DFT results

ωB97X-D3(BJ) gives the gas-phase addition Ta((CH3)3CN)(N(CH3)2)3 + HI → Ta((CH3)3CNH)(N(CH3)2)3I a Hirshfeld charge on the Ta in the first reactant of 0.67 e, a H-I distance (reacting bond in the second reactant) of 1.61 Å and a H-I Mayer bond order (reacting bond in the second reactant) of 0.99.